- amorphous phase of InGaZnO$_{4}$ (270 K/ps quench), Ga atom (neighbours O at 1.85, 1.85, 1.90 and 1.90 Å; nearest metal Zn at 2.87 Å; 2.46 Å from the defect) at interstitial H (charge +1; as a hydroxyl; nearest metals Zn at 2.3 Å, Zn at 2.4 Å, Ga at 2.5 Å, Ga at 2.8 Å and In at 3.2 Å): HSE06 ΔSCF on r2SCAN geometries (remark: not checked against measurements; a learned potential made the glass; without the cell's charged background, about 0.2 eV higher per unit of positive charge) ΔBE(Ga 2p) relative to the Ga mean in the defect-free film 0.63 eV